r²SCAN gives LaAlSi2 (P-3m1) a formation energy from the elements of -0.6 eV per atom.

r2SCAN+SOC gives LuAl (Pm-3m) (+0.8% strain applied along the [001] axis) a cell volume per atom of 21 A^3/atom.

LDA predicts that Mn2NiPt9 (P-3m1) has a magnetic moment of 0.8 μB per atom.

GGA-PBEsol gives Na4ZnAs2 (R-3m) (-0.8% (0001) biaxial strain) (remark: without LO-TO splitting) a top zone-centre optical mode of 332 cm⁻¹.